Calculated properties

According to hybrid DFT (HSE06), a neutral As-on-In antisite (As_In) (next to 2 As and 2 Sb) in Al5In2AsSb6 [Imm2] (pure-element reservoirs, 28-atom supercell) has a formation energy of 1.79 eV.
At the SCAN+rVV10 level, a neutral Zn-on-Rh antisite (Zn_Rh) in RhZnCuO4 [Imma] (pure-element reservoirs, 28-atom supercell) (remark: doubtful: it includes the strain energy of another functional's geometry) shows a formation energy of 0.08 eV.
According to DFT (r2SCAN), the neutral Ca vacancy (V_Ca) in Ni5Ca [P6/mmm] (Ni-rich limit, 36-atom supercell) has a formation energy of 2.80 eV.
At the rev-vdW-DF2 level, the neutral Cu vacancy (V_Cu) in InCu2AuS4 [I-42m] (pure-element reservoirs, 32-atom supercell) (remark: doubtful: it includes the strain energy of another functional's geometry) shows a formation energy of 1.49 eV.
At the DFT (r2SCAN) level, a neutral C vacancy in Ta5CN4 [P-6m2] (40-atom cell, from the pure elements) shows a formation energy of 2.25 eV.
According to DFT (PBEsol), a neutral Ti-on-Sc antisite (Ti_Sc) (next to 4 Ti and 8 Zr) in TiZr4HfSc2 [P4/mmm] (pure-element reservoirs, 32-atom supercell) has a formation energy of 0.06 eV.
At the DFT (r2SCAN) level, a neutral Al vacancy (site 5 of 5) in Mo2NiAl9 [P1] (36-atom cell, from the pure elements) shows a formation energy of 2.26 eV.
According to SCAN+rVV10, a neutral V-on-Nb antisite (site 3 of 3) in Nb3V2C2N3 [P3m1] (40-atom cell, from the pure elements) (remark: doubtful: it includes the strain energy of another functional's geometry) has a formation energy of 0.25 eV.
According to PET-OMat-S (machine-learned potential), a neutral B interstitial in FeAl2B2 [P4/mbm] (40-atom cell, from the pure elements) has a formation energy of 1.69 eV.
According to optB88-vdW, a neutral Ca interstitial (Ca_i) in Ga3AgPt4Ca2 [P-4m2] (pure-element reservoirs, 40-atom supercell) (remark: doubtful: it includes the strain energy of another functional's geometry) has a formation energy of 1.56 eV.
According to DFT (PBEsol), a neutral Nb vacancy in Sr3HfNb2O9 [P4/mmm] (30-atom cell, from the pure elements) has a formation energy of 5.97 eV.
According to PET-OMat-S+D3(BJ) (machine-learned potential), a neutral Te-on-Se antisite (Te_Se) in Zn4SeTe3 [P3m1] (pure-element reservoirs, 32-atom supercell) has a formation energy of 0.40 eV.
At the DFT (r2SCAN) level, a neutral Y vacancy (11-fold site) in Y6RuSb2 [P-62m] (27-atom cell, from the pure elements) shows a formation energy of 1.73 eV.
According to hybrid DFT (HSE06), a neutral Ni-on-Pt antisite (Ni_Pt) in Ni2PtW [I-4m2] (pure-element reservoirs, 36-atom supercell) (remark: doubtful: it includes the strain energy of another functional's geometry) has a formation energy of 1.03 eV.
According to DFT (r2SCAN), a neutral Y-on-Al antisite (Y_Al) in Sn2AlY [P4/mmm] (pure-element reservoirs, 32-atom supercell) (remark: doubtful) has a formation energy of -1.11 eV.
According to DFT (PBEsol), a neutral Ga vacancy (site 4 of 6) in Ga6Al2N3As5 [P1] (32-atom cell, from the pure elements) (remark: doubtful) has a formation energy of 1.53 eV.